O interstitial defect in the vicinity of the monoclinic HfO₂(001)/a-SiO₂ interface, 5.1 Å into the monoclinic HfO2 from interface 2, bonded to 3 Hf + 1 O at charge +2, bonded to 3 Hf at charge -2 by HSE (remark: one site in one model; a metastable level; not converged with the cell's size; this method missed its lab check; includes rebonding) => VBM-referenced vertical level of monoclinic HfO₂, charge +2 to +1 5.67 eV, Franck-Condon relaxation energy in charge state +1 after the vertical transition from +2 4.39 eV, ΔQ between the relaxed geometries of charge states +2 and +1 9.3 amu^½ Å